DFT results

CaLa2ZrO6 (space group #14); HSE06; calculated E_g^dir 6.20 eV; crystallographic density D_x 5.77 g/cm3; energy above the convex hull of competing phases 6 meV per atom